Computed values

* tetragonal Al₁₂Mo₂NbTi [I4/mmm], neutral Nb-on-Al antisite (NbAl) (next to 8 Al and 4 Mo), 32-atom cell: DFT-LDA density of electronic states g(E) within roughly 0.4 eV on either side of the Fermi level 0.386 states/eV per atom
* triclinic Co₁₀CrTi [P1]: PET-OMat-S (machine-learned potential) enthalpy of formation 0.0 eV per atom
* CoTeS2 [R-3m]: optB86b-vdW density of electronic states g(E) within roughly 0.4 eV on either side of the Fermi level 0.493 states/eV per atom
* monoclinic CdTlRbSe₂ [C2/m], As incorporated on the Se sublattice (AsSe) (3-fold site), 1 in 12: DFT (PBEsol) substitution energy E_sub 1.9 eV
* CoIr₄Ru₄, film, in (100) orientation,, about 8 Å thick (on the ordered crystal's own axes), with Cu for the outermost Ir: DFT (PBEsol) workfunction 4.6 eV
* cubic InLaMgSr [F4̄3m], neutral missing La atom (VLa), 32-atom cell: DFT (r2SCAN) (remark: doubtful) density of electronic states g(E) within roughly 0.4 eV on either side of the Fermi level 0.586 states/eV per atom
* Ti₂HfO, film, in (100) orientation,, about 9 Å thick (on the ordered crystal's own axes): hybrid DFT (HSE06) calculated band gap 0.0 eV
* monoclinic Hg₂Cs₂Br₂I₃Cl [Pm]: GAM calculated band gap 2.0 eV